* rhombohedral perovskite BiAlO3: r2SCAN magnetization M 0.00 Bohr magnetons per atom
* K2Cu(C2O4)2·4H2O [P21/c]: r²SCAN+rVV10 shear elastic modulus 11 GPa, E 30 GPa
* (11-20)-oriented MgScAlO4 surface [R3m]: r2SCAN specific surface energy 1.42 J/m2
* CsAlS2 [C2/c]: HSE06 calculated smallest valence-to-conduction band separation at the same k-point 4.54 eV
* Sr3Ni2O5 [Immm]: r2SCAN ρ 5.65 g/cm^3, atomization energy per atom 5.13 eV per atom
* Bi2Si3O9 [P6_3/m]: HSE06 calculated band gap 5.09 eV
* Fe3Al [Fm-3m]: r2SCAN magnetization M 1.86 Bohr magnetons per atom [observed: saturation moment per atom = 1.3 μB]
* Fe2Co13 [P-1]: r2SCAN magnetization M 1.95 Bohr magnetons per atom
* Cu2TcI6 [R-3]: r2SCAN maximum on-site magnetic moment 2.23 μB, μ0M 0.00 T, E(lowest non-FM order) − E(FM) -17 meV per magnetic atom
* (0001)-oriented Bi3Te2Se surface [P-3m1]: r²SCAN+rVV10 specific surface energy 0.15 J/m2
* Bi2VO5 [C2/c]: r²SCAN+U (remark: the magnetic order is undecided) maximum on-site magnetic moment 0.69 μB, μ0M 0.10 T, E(lowest non-FM order) − E(FM) 0.0 meV per magnetic atom
* ilmenite iron titanium trioxide: HSE06 E_f -2.57 eV per atom [observed: formation enthalpy = -1236.6 kJ/mol (ilmenite, 298.15 K)]
* (10-10)-oriented KGeP surface [P6_3mc]: r2SCAN specific surface energy 0.52 J/m2
* PrNiO3 [R-3c]: r²SCAN+DMFT at 600 K, paramagnetic (remark: 4f moments left out; 4f levels left out) maximum root-mean-square z component of the instantaneous local moment in DMFT 1.34 μB, largest long-time local moment (z component, paramagnetic DMFT) 0.55 μB, paramagnetic bandgap Eg calculated with DMFT 0.0 eV
* lithium pertechnetate (LiTcO4) [P2_1/c]: r²SCAN+rVV10 volume 13.4 A^3/atom
* Ca4ZrN4 [P-1]: HSE06 calculated band gap 2.15 eV
* V3Zn2N [P4_132]: r2SCAN magnetization M 0.00 Bohr magnetons per atom
* CuFeO3 [R-3]: r²SCAN+U+rVV10 calculated smallest valence-to-conduction band separation at the same k-point 0.78 eV
* HfZr4C4 [C2/m]: r2SCAN bulk elastic modulus 187 GPa
* (105)-oriented SmCuP2 surface [I4/mmm]: r2SCAN specific surface energy 1.00 J/m2
* W2Cr [Cmcm]: r2SCAN shear elastic modulus 146 GPa, E 377 GPa
* NbNiGe [Pnma]: r2SCAN E_f -0.53 eV per atom
* D019 Fe3Ga [P6_3/mmc]: r²SCAN, under hydrostatic pressure B (hydrostatic compression) 152 GPa
* CaIn2Cl4 [Pbam]: r2SCAN magnetization M 0.00 Bohr magnetons per atom